Calculated properties

[DD-RSH-CAM] Cu₂SrO₄ in I4₁/a: calculated widest gap near the Fermi level = 3.121 eV, calculated gap between filled and empty levels = 3.121 eV
[HSE] Hf₂CaSrO₆ in Imm2, Nb_Hf, 1 in 6: calculated widest gap near the Fermi level = 3.201 eV, calculated gap between filled and empty levels = 1.470 eV, net spin moment of the cell = 1 μB, largest spin moment on one atom = 0.736 μB
[B3PW91] Al₂S₃ (aluminium sulphide) in I4₁md, Sb_S (3-fold site), 1 in 24 (remark: doubtful): calculated widest gap near the Fermi level = 1.583 eV; vs measured: undoped Al2S3 (P61): band gap 4.1 eV
[GW (G0W0 from PBEsol)] CN in Pnnm, B_N, 1 in 16 (remark: doubtful): calculated widest gap near the Fermi level = 2.682 eV